{"formula": "InGaZnO4 in the amorphous state", "case": "O atom (bonded to 1 In, 1 Ga and 1 Zn; 2.82 Å from the defect) at an O vacancy holding one H (charge -1; as H on metal; the missing O was bonded to 1 Ga and 2 Zn; nearest metals Ga at 1.7 Å, Zn at 1.9 Å, Zn at 2.1 Å, Ga at 3.2 Å and Ga at 3.6 Å)", "xc": "LAK on r2SCAN geometries", "remark": "such values missed their lab check; a learned potential made the glass; it may ionize in a larger cell; metals trap two of the electrons, and in HSE06 such forms are almost never as stable as charge +1", "¹⁷O NMR quadrupolar coupling parameter C_Q [MHz]": 4.69}
{"formula": "amorphous In-Ga-Zn oxide (In:Ga:Zn = 4:2:3)", "case": "O atom (bonded to 2 In, 1 Ga and 1 Zn at 1.94 to 2.38 Å), defect-free, quenched sample 4", "xc": "r2SCAN with semicore states", "remark": "such values missed their lab check; a learned potential made the glass", "¹⁷O NMR quadrupolar coupling parameter C_Q [MHz]": 3.24}
{"formula": "amorphous In-Ga-Zn oxide (In:Ga:Zn = 2:2:1)", "case": "O atom (bonded to 2 In and 1 Ga; to 3 In and 1 Ga without the defect; 2.90 Å from the defect) at interstitial H (charge -1; as a hydroxyl; nearest metals Ga at 2.4 Å, Zn at 2.4 Å, Ga at 2.6 Å, In at 2.8 Å and Zn at 2.9 Å)", "xc": "HSE06 on r2SCAN geometries", "remark": "such values missed their lab check; a learned potential made the glass; it may ionize in a larger cell; metals trap two of the electrons, and in HSE06 such forms are almost never as stable as charge +1", "¹⁷O NMR quadrupolar coupling parameter C_Q [MHz]": 5.37}
{"formula": "amorphous ternary oxide containing indium and gallium in a mole ratio of 1 to 1", "case": "O atom (bonded to 1 In and 2 Ga; 3.20 Å from the defect) at an O vacancy (charge 0; the missing O was bonded to 1 In and 2 Ga; nearest metals Ga at 1.6 Å, In at 2.2 Å, Ga at 3.1 Å, Ga at 3.7 Å and In at 3.8 Å)", "xc": "LAK on r2SCAN geometries", "remark": "such values missed their lab check; a learned potential made the glass", "¹⁷O NMR quadrupolar coupling parameter C_Q [MHz]": -5.12}
{"formula": "amorphous In-Ga-Zn-O (In:Ga:Zn = 5:1:3)", "case": "O atom (bonded to 1 In and 3 Zn; 3.78 Å from the defect) at interstitial H (charge -1; as H on metal; nearest metals In at 1.8 Å, In at 2.3 Å, In at 2.4 Å, Zn at 2.7 Å and In at 3.4 Å)", "xc": "HSE06 on r2SCAN geometries", "remark": "such values missed their lab check; a learned potential made the glass; usually not the lowest form at this charge; includes a lasting rearrangement of the glass", "¹⁷O NMR quadrupolar coupling parameter C_Q [MHz]": 2.70}
{"formula": "amorphous In-Ga-Zn-O (In:Ga:Zn = 4:1:1)", "case": "O atom (bonded to 2 In and 1 Ga at 1.85 to 2.12 Å), quenched structure 3, no defects", "xc": "r2SCAN meta-GGA", "remark": "such values missed their lab check; a learned potential made the glass", "¹⁷O NMR quadrupolar coupling parameter C_Q [MHz]": 5.28, "electric field gradient asymmetry parameter": 0.21}
{"formula": "amorphous In-Ga-Zn-O (In:Ga:Zn = 3:1:2)", "case": "O atom (bonded to 2 In and 2 Zn; 2.46 Å from the defect) (the lower in coupling of 2 such) at interstitial H (charge -1; as H on metal; nearest metals In at 1.8 Å, Zn at 1.8 Å, In at 2.8 Å, Zn at 2.8 Å and Zn at 3.0 Å)", "xc": "r2SCAN meta-GGA", "remark": "such values missed their lab check; a learned potential made the glass; usually not the lowest form at this charge; includes a lasting rearrangement of the glass", "¹⁷O NMR quadrupolar coupling parameter C_Q [MHz]": -1.82, "electric field gradient asymmetry parameter": 0.15}
{"formula": "amorphous ternary oxide containing indium and gallium in a mole ratio of 3 to 1", "case": "O atom (bonded to 3 In at 2.11 to 2.22 Å), quenched structure 4, no defects", "xc": "HSE06 on r2SCAN geometries", "remark": "such values missed their lab check; a learned potential made the glass", "¹⁷O NMR quadrupolar coupling parameter C_Q [MHz]": 4.10}
{"formula": "amorphous In-Ga-Zn oxide (In:Ga:Zn = 1:1:4)", "case": "O atom (bonded to 1 Ga and 3 Zn; 2.71 Å from the defect) at interstitial H (charge -1; as a hydroxyl; nearest metals Zn at 2.5 Å, In at 2.5 Å, Zn at 2.6 Å, Zn at 2.6 Å and In at 2.7 Å)", "xc": "r2SCAN meta-GGA", "remark": "such values missed their lab check; a learned potential made the glass; it may ionize in a larger cell; metals trap two of the electrons, and in HSE06 such forms are almost never as stable as charge +1; includes a lasting rearrangement of the glass", "¹⁷O NMR quadrupolar coupling parameter C_Q [MHz]": 2.14, "electric field gradient asymmetry parameter": 0.89}
{"formula": "amorphous In-Ga-Zn-O (In:Ga:Zn = 3:2:1)", "case": "O atom (bonded to 4 In; 3.18 Å from the defect) at interstitial H (charge +1; as a hydroxyl; nearest metals In at 2.4 Å, In at 2.6 Å, Ga at 2.6 Å, Ga at 2.6 Å and Zn at 2.7 Å)", "xc": "HSE06 on r2SCAN geometries", "remark": "such values missed their lab check; a learned potential made the glass; the sign means little, as η is near 1", "¹⁷O NMR quadrupolar coupling parameter C_Q [MHz]": -2.27}
{"formula": "amorphous In-Ga-Zn-O (In:Ga:Zn = 2:1:1)", "case": "O atom (bonded to 2 In and 2 Zn; to 2 In and 1 Zn without the defect; 2.93 Å from the defect) at interstitial H (charge -1; as H on metal; nearest metals Ga at 1.6 Å, Zn at 2.4 Å, In at 2.7 Å, In at 3.3 Å and In at 3.3 Å)", "xc": "r2SCAN meta-GGA", "remark": "such values missed their lab check; a learned potential made the glass; usually not the lowest form at this charge", "¹⁷O NMR quadrupolar coupling parameter C_Q [MHz]": 3.67, "electric field gradient asymmetry parameter": 0.73}
{"formula": "amorphous In-Zn oxide (In:Zn = 1:5)", "case": "O atom (bonded to 4 Zn; 3.73 Å from the defect) at interstitial H (charge -1; as a hydroxyl; nearest metals Zn at 2.3 Å, Zn at 2.4 Å, Zn at 2.4 Å, Zn at 2.5 Å and In at 2.8 Å)", "xc": "r2SCAN meta-GGA", "remark": "such values missed their lab check; a learned potential made the glass; it may ionize in a larger cell; metals trap two of the electrons, and in HSE06 such forms are almost never as stable as charge +1", "¹⁷O NMR quadrupolar coupling parameter C_Q [MHz]": 2.69, "electric field gradient asymmetry parameter": 0.33}